Calculated properties

* AlWO4 (Cmmm): PBEsol+U wavenumber of the most intense infrared band 229 cm⁻¹, absolute infrared intensity of the most intense band 1595 km/mol, ΣI_IR 7107 km/mol, maximum polar-mode LO frequency ω_LO 855 cm⁻¹
* SrCuGaF6 (C2): r2SCAN wavenumber of the most intense infrared band 465 cm⁻¹, absolute infrared intensity of the most intense band 280 km/mol, ΣI_IR 1876 km/mol, maximum polar-mode LO frequency ω_LO 558 cm⁻¹
* double perovskite Ca₃WO₆: r2SCAN wavenumber of the most intense infrared band 546 cm⁻¹, absolute infrared intensity of the most intense band 1204 km/mol, ΣI_IR 10516 km/mol, maximum polar-mode LO frequency ω_LO 748 cm⁻¹
* Ba₂Mg₃H₁₀ (C2/m): r2SCAN wavenumber of the most intense infrared band 628 cm⁻¹, absolute infrared intensity of the most intense band 5264 km/mol, ΣI_IR 31863 km/mol, maximum polar-mode LO frequency ω_LO 1412 cm⁻¹
* Ca₂MnO₄ (I4/mmm): r²SCAN+U and HSE06 wavenumber of the most intense infrared band 634 cm⁻¹, absolute infrared intensity of the most intense band 3640 km/mol, ΣI_IR 9663 km/mol, maximum polar-mode LO frequency ω_LO 868 cm⁻¹
* anti-Ruddlesden-Popper Sr₄Sb₂O (I4/mmm): r²SCAN+rVV10 and r²SCAN wavenumber of the most intense infrared band 308 cm⁻¹, absolute infrared intensity of the most intense band 1412 km/mol, ΣI_IR 2963 km/mol, maximum polar-mode LO frequency ω_LO 348 cm⁻¹
* sulvanite Cu₃NbS₄ (P4̄3m): r2SCAN wavenumber of the most intense infrared band 433 cm⁻¹, absolute infrared intensity of the most intense band 508 km/mol, ΣI_IR 522 km/mol, maximum polar-mode LO frequency ω_LO 442 cm⁻¹
* Ag₂CdSnSe₂S₂ (Fmm2): r²SCAN+rVV10 and r²SCAN wavenumber of the most intense infrared band 317 cm⁻¹, absolute infrared intensity of the most intense band 353 km/mol, ΣI_IR 1607 km/mol, maximum polar-mode LO frequency ω_LO 337 cm⁻¹
* Be2GeSiAs4 (I-4): r2SCAN wavenumber of the most intense infrared band 517 cm⁻¹, absolute infrared intensity of the most intense band 559 km/mol, ΣI_IR 1515 km/mol, maximum polar-mode LO frequency ω_LO 552 cm⁻¹
* KLi₃PbO₄ (P1̄): r2SCAN wavenumber of the most intense infrared band 475 cm⁻¹, absolute infrared intensity of the most intense band 570 km/mol, ΣI_IR 4453 km/mol, maximum polar-mode LO frequency ω_LO 662 cm⁻¹
* Gd(SeO₃)Cl (Pnma): r²SCAN and HSE06 wavenumber of the most intense infrared band 643 cm⁻¹, absolute infrared intensity of the most intense band 1069 km/mol, ΣI_IR 3714 km/mol, maximum polar-mode LO frequency ω_LO 901 cm⁻¹
* Ca₄RuO₆ (R3̄c): PBEsol+U wavenumber of the most intense infrared band 489 cm⁻¹, absolute infrared intensity of the most intense band 1817 km/mol, ΣI_IR 8877 km/mol, maximum polar-mode LO frequency ω_LO 646 cm⁻¹
* La₂MoO₆ (I4̄2m): r2SCAN wavenumber of the most intense infrared band 798 cm⁻¹, absolute infrared intensity of the most intense band 2868 km/mol, ΣI_IR 8730 km/mol, maximum polar-mode LO frequency ω_LO 967 cm⁻¹
* Ba3(PSe4)(PO4) (P-1): r2SCAN wavenumber of the most intense infrared band 1061 cm⁻¹, absolute infrared intensity of the most intense band 1219 km/mol, ΣI_IR 5843 km/mol, maximum polar-mode LO frequency ω_LO 1083 cm⁻¹
* BaBi₂Al₂O₇ (R32): r2SCAN wavenumber of the most intense infrared band 716 cm⁻¹, absolute infrared intensity of the most intense band 1680 km/mol, ΣI_IR 7257 km/mol, maximum polar-mode LO frequency ω_LO 961 cm⁻¹
* Ba₂CuO₃ (Immm): PBEsol+U wavenumber of the most intense infrared band 284 cm⁻¹, absolute infrared intensity of the most intense band 1042 km/mol, ΣI_IR 3688 km/mol, maximum polar-mode LO frequency ω_LO 521 cm⁻¹
* olivine-type NaGdGeO₄: r²SCAN and HSE06 wavenumber of the most intense infrared band 641 cm⁻¹, absolute infrared intensity of the most intense band 583 km/mol, ΣI_IR 4147 km/mol, maximum polar-mode LO frequency ω_LO 847 cm⁻¹
* AgAlGeO4 (I-4): r2SCAN wavenumber of the most intense infrared band 848 cm⁻¹, absolute infrared intensity of the most intense band 1319 km/mol, ΣI_IR 3919 km/mol, maximum polar-mode LO frequency ω_LO 924 cm⁻¹
* Na₃AlP₂ (Ibam): r2SCAN wavenumber of the most intense infrared band 320 cm⁻¹, absolute infrared intensity of the most intense band 860 km/mol, ΣI_IR 2242 km/mol, maximum polar-mode LO frequency ω_LO 420 cm⁻¹
* α-Ba₂ZrF₈: r2SCAN wavenumber of the most intense infrared band 450 cm⁻¹, absolute infrared intensity of the most intense band 461 km/mol, ΣI_IR 2949 km/mol, maximum polar-mode LO frequency ω_LO 532 cm⁻¹
* CsC2N5 (C2/c): r2SCAN wavenumber of the most intense infrared band 2296 cm⁻¹, absolute infrared intensity of the most intense band 204 km/mol, ΣI_IR 487 km/mol, maximum polar-mode LO frequency ω_LO 2301 cm⁻¹
* α-HgI₂: r²SCAN+rVV10 and r²SCAN wavenumber of the most intense infrared band 101 cm⁻¹, absolute infrared intensity of the most intense band 148 km/mol, ΣI_IR 213 km/mol, maximum polar-mode LO frequency ω_LO 133 cm⁻¹
* CaSnF₆ (R3̄): r2SCAN wavenumber of the most intense infrared band 559 cm⁻¹, absolute infrared intensity of the most intense band 767 km/mol, ΣI_IR 1951 km/mol, maximum polar-mode LO frequency ω_LO 637 cm⁻¹
* low-temperature monoclinic BaBiO₃ (P2₁/c): r2SCAN wavenumber of the most intense infrared band 420 cm⁻¹, absolute infrared intensity of the most intense band 856 km/mol, ΣI_IR 5600 km/mol, maximum polar-mode LO frequency ω_LO 526 cm⁻¹
* Mg₂ZnSeS₂ (Cmc2₁): r2SCAN wavenumber of the most intense infrared band 333 cm⁻¹, absolute infrared intensity of the most intense band 438 km/mol, ΣI_IR 1949 km/mol, maximum polar-mode LO frequency ω_LO 402 cm⁻¹
* AgCr(SO₄)₂ (C2/m): r²SCAN+U and HSE06 wavenumber of the most intense infrared band 972 cm⁻¹, absolute infrared intensity of the most intense band 3274 km/mol, ΣI_IR 9866 km/mol, maximum polar-mode LO frequency ω_LO 1285 cm⁻¹
* LiGaS₂ (Pna2₁): r2SCAN wavenumber of the most intense infrared band 350 cm⁻¹, absolute infrared intensity of the most intense band 275 km/mol, ΣI_IR 1398 km/mol, maximum polar-mode LO frequency ω_LO 443 cm⁻¹
* melilite-type Ba₂MgGe₂O₇: r2SCAN wavenumber of the most intense infrared band 314 cm⁻¹, absolute infrared intensity of the most intense band 1332 km/mol, ΣI_IR 6172 km/mol, maximum polar-mode LO frequency ω_LO 853 cm⁻¹
* BaMg₂OsH₈ (P4₂/mmc): r2SCAN wavenumber of the most intense infrared band 1708 cm⁻¹, absolute infrared intensity of the most intense band 2496 km/mol, ΣI_IR 11635 km/mol, maximum polar-mode LO frequency ω_LO 1811 cm⁻¹
* alpha-PbO2-type MgF₂: r2SCAN wavenumber of the most intense infrared band 455 cm⁻¹, absolute infrared intensity of the most intense band 176 km/mol, ΣI_IR 807 km/mol, maximum polar-mode LO frequency ω_LO 625 cm⁻¹
* proustite Ag₃AsS₃: r2SCAN wavenumber of the most intense infrared band 322 cm⁻¹, absolute infrared intensity of the most intense band 448 km/mol, ΣI_IR 1081 km/mol, maximum polar-mode LO frequency ω_LO 361 cm⁻¹
* MgCrO4·5H2O (P-1): r²SCAN+rVV10 and r²SCAN wavenumber of the most intense infrared band 3439 cm⁻¹, absolute infrared intensity of the most intense band 2524 km/mol, ΣI_IR 20090 km/mol, maximum polar-mode LO frequency ω_LO 3672 cm⁻¹